Task: estimate the DFT (r2SCAN) result for one extra Sn atom in Mo₃Si in Pm-3n, no. 223 (in a Si site, the original Si pushed off it).
Answer: Bader charge on Sn -0.31 e, local magnetic moment on Sn 0 Bohr magnetons, defect relaxation volume 28.5 Å3 and minimum Sn-Mo distance 2.78 Å

Task: estimate the DFT (r2SCAN) result for an Sn atom inserted into amorphous LaAlO₃ (charge q = +2, average of all cells) (remark: a learned potential made the glass).
Answer: Bader charge of tin (Sn) at the beginning of the diffusion hop 1.33 e, total magnetic moment in the initial state of migration 0.0 Bohr magnetons, first-neighbor distance of Sn at the starting point of the migration path 2.05 Å and glass strain energy at the initial minimum of the migration path 4.38 eV

Q: What does DFT (r2SCAN) give for vacancy-mediated migration of Sn in TaB₂ in P6/mmm, no. 191 (on the Ta sublattice, in a pair with one Ta vacancy)?
A: The tin Bader net charge in the minimum-energy state is 1.26 e, the Sn magnetic moment in the lowest-energy configuration is 0 Bohr magnetons, the ΔV_rel (ground state) is 2.3 Å3, the shortest Sn-B distance in the lowest-energy state is 2.33 Å and the shortest Sn-Ta distance in the lowest-energy state is 2.97 Å.